Simulation summary

rhombohedral tantalum selenide (TaSe₂) in #166 was studied in r2SCAN+D3(BJ), where its near-Fermi-level density of states (DOS, window half-width ≈ 0.2 eV) equals 0.532 states/eV per atom and its Fermi-surface average of v_F equals 5.040 10⁵ m/s.
trigonal Ag-Co-Ni compound AgCo₄Ni₃ in #156 (-2.25% (0001) biaxial strain) was studied in HSE06 hybrid DFT (remark: doubtful: the run may have ended in a false, metastable or unconverged electronic or spin state), where its near-Fermi-level density of states (DOS, window half-width ≈ 0.2 eV) equals 0.256 states/eV per atom, its spin polarisation near the Fermi level equals -18.79 % and its largest single-site spin moment (m_max) equals 2.143 Bohr magnetons.